PBEsol predicts that Ta solute at the Σ9(114)[11̄0] STGB in bcc W (solute coverage of one atom per 0.85 nm²) (remark: the same calculation in r2SCAN missed its lab check) has a segregation energy at the most stable site, relative to a substitutional site in bulk W (negative = favorable segregation) of -0.62 eV.